Simulation summary

Q: What does r2SCAN+rVV10 give for a Cl atom (bonded to Zr, and to Si of the surface; one of 2 alike) of intact adsorbed ZrCl4 on pristine CoSi2(111) terminated by a complete Si–Co–Si triple layer (surface coverage 0.91 nm⁻²) (remark: at best metastable, as a reacted form is lower)?
A: The bond distance R(Cl–Zr) is 2.56 angstrom, the d(Cl–Si_surf) is 2.31 angstrom and the vertical distance above the highest heavy atom of the adsorbate-free surface is 2.1 angstrom.